Computed values

- 3C-silicon carbide, substitutional P impurity at the C site, charge state +1, free-carrier scattering neglected, defect concentration 1 × 10²⁰ cm⁻³: HSE06 (partly with r2SCAN force constants) + T-matrix and Boltzmann transport (remark: the same calculation in r2SCAN missed its lab check on dopants that give free carriers) mean phonon-defect scattering rate at 2 THz (mass perturbation only) 0.031 ns⁻¹, mean phonon-defect scattering rate at 3 THz (mass perturbation only) 0.17 ns⁻¹, mean phonon-defect scattering rate at 4 THz (mass perturbation only) 0.63 ns⁻¹, mean phonon-defect scattering rate at 6 THz (mass perturbation only) 5.0 ns⁻¹, mean phonon-defect scattering rate at 8 THz (mass perturbation only) 26 ns⁻¹, mean phonon-defect scattering rate at 12 THz (mass perturbation only) 16 ns⁻¹